Calculated properties

Formula; Space group; Method; Shear modulus G [GPa]; Young's modulus [GPa]
tetragonal V4Mo3Tc; No. 139; r2SCAN meta-GGA; 89; 238
CH; P-3m1; r2SCAN+D4; 69; 162
TiMnCo; Imma; r2SCAN meta-GGA; 90; 219
MgCdS2; P-4m2; r2SCAN meta-GGA; 19; 51